{"formula": "BaMg2As2(0001)/Bi2Te2Se(0001) interface", "xc": "r²SCAN+rVV10", "ideal work of separation [J/m2]": 0.471, "smallest cross-interface atomic separation [Å]": 2.97, "interface dipole barrier [eV]": -0.448}
{"formula": "ScOBr on ZrSSe", "xc": "r²SCAN+rVV10", "adhesion energy [meV/Å²]": 10.7, "interfacial distance [Å]": 3.50, "interfacial dipole step ΔV [eV]": -0.0753}
{"formula": "BaMoO3(100)/MgS(100) interface", "xc": "r²SCAN+rVV10", "smallest cross-interface atomic separation [Å]": 2.27, "interface dipole barrier [eV]": -0.659}
{"formula": "ZrSi(001)/PtCoO2(0001) interface, fit 2", "xc": "r²SCAN+rVV10", "ideal work of separation [J/m2]": 5.96, "smallest cross-interface atomic separation [Å]": 2.30, "work function of ZrSi minus that of PtCoO2 [eV]": -1.62}